Calculated properties

rev-vdW-DF2 gives CH2OH adsorbed on Ru(0001) precovered with 1.3 dmbd per nm² (1.59 nm² cell, dmbd: 2,3-dimethylbutadiene) a q_ads (Bader) of -0.28 e, a work function change upon adsorption, ΔΦ of -0.13 eV and a highest adsorbate normal-mode frequency (harmonic approximation) of 3513 cm⁻¹.